First-principles data

MACE-MPA-0 (machine-learned potential) gives rutile-type RuO2 a bulk modulus of 227 GPa. Experiment gives it a bulk modulus of 270 GPa (rutile, isothermal).

SG4 predicts that La2Mg6SiGe (Amm2, No. 38) has a density of states within about 0.2 eV of the Fermi level of 0.451 states/eV per atom.

MACE-MPA-0 (machine-learned potential) gives CsTlHg2Sb2 (P-3m1, No. 164) an elastic constant C44 of 10.12 GPa, a Poisson's ratio (Hill average) of 0.275, a longitudinal speed of sound in a polycrystal of 2.183 km/s, a transverse speed of sound in a polycrystal of 1.215 km/s and an elastic Debye temperature of 120.5 K.

DFT-HSE06 predicts that CoGe2 (I4/mmm, No. 139) has an energy of formation of 0.4 eV per atom.

HSE06+D3(BJ) gives C8H12N4 (P-1) (at 0.5 GPa) a calculated band gap of 4.8 eV.

sX-LDA gives Ca2LaNbO6 (C2/m, No. 12) (lattice parameters set to Sr2LaNbO6 values) a calculated band gap of 4.2 eV.

HSE06+BSE predicts that wurtzite-derived Zn2PN3 (biaxially strained by +1% in the (001) plane) has a refractive index at 589 nm with excitons of 2.272.

MACE-MPA-0 (machine-learned potential) gives MoPd2Cu (Fmmm) a bulk modulus of 189 GPa.

sX-LDA predicts that RbNaPb2P2 (P3m1, No. 156) has a calculated band gap of 0.5 eV.

SevenNet-0+D3(BJ) (machine-learned potential) predicts that ZnIn2Se4 (R3m, No. 160) has an energy of formation of -0.5 eV per atom.

EAM (force field) predicts that Co4Fe (R-3m) has a shear modulus (Hill average) of 52.62 GPa, a Young's modulus (Hill average) of 142.7 GPa, an elastic constant C11 of 273.5 GPa, an elastic constant C12 of 125.4 GPa, an elastic constant C13 of 96.95 GPa and an elastic constant C33 of 296.0 GPa.

PBEsol+SOC predicts that Fe5Al3 (Im-3m, No. 229) (biaxially strained by -1% in the (001) plane) has a density of states within about 0.2 eV of the Fermi level of 0.953 states/eV per atom, a largest spin moment on one atom of 2.111 μB and a largest orbital moment on one atom, in size of 0.043 μB.